DFT results

CaYIr4 (space group F-43m) (+3% biaxial strain in the (001) plane) was studied in WC, where its density of states within about 0.2 eV of the Fermi level equals 0.911 states/eV per atom, its energy relative to the unstrained cell equals 24.00 meV/atom and its mean in-plane stress, positive in tension equals 7.122 GPa.
Within HISS, ScZnIn2 (space group P4/mmm) is found to have a density of states within about 0.2 eV of the Fermi level of 0.245 states/eV per atom and a mean Fermi velocity of 10.08 10⁵ m/s.